First-principles data

crystal	symmetry	case	theory	remark	result	expt.
MnFe2Pt	I4/mmm	-	PBEsol	not the ground state	magnetization M 2.16 μ_B/atom	-
PbSnIn2	F222	-	PBEsol	-	ρ_calc 8.509 g/cm3; mean NN distance 3.342 Å; mean nearest-neighbour (NN) distance of tin for a coordination number of 12 3.374 Å; mean nearest-neighbour (NN) distance of lead for a coordination number of 12 3.374 Å	-
ZnTiO3	R3c	on the lattice of ZnSnO3	r2SCAN	-	calculated band-gap energy 3.36 eV	unstrained ZnTiO3 (R-3): band gap 3.06 eV
wolframite-type nickel tungsten oxide	-	-2% (001) biaxial strain	r2SCAN	not the ground state	magnetization M 0.33 μ_B/atom	-
SrLa2HfO6	R3	-	MACE-MPA-0 (machine-learned potential)	-	lowest Γ-point phonon frequency excluding acoustic modes (imaginary reported as negative) 97.22 cm^-1	-
Zn4MoHf	F-43m	-	SevenNet-0 (machine-learned potential)	-	G_Hill 40.27 GPa; isotropic Young's modulus in the Voigt–Reuss–Hill (VRH) scheme 110.2 GPa; second-order elastic constant C11 186.7 GPa; second-order elastic constant C12 114.5 GPa; second-order elastic constant C44 43.33 GPa; Poisson's ratio (Voigt–Reuss–Hill average) 0.367	-
Zr2MoAu	P4/mmm	+2.25% shear strain between [100] and [001]	PET-MAD-S 1.6 (machine-learned potential)	without LO-TO splitting	top zone-centre optical mode 221 cm^-1	-
Ag2B2TeS2Se	C2	(001)-plane biaxial strain: +3.6%, cell clamped out of plane	PBEsol	-	calculated band-gap energy 1.06 eV	-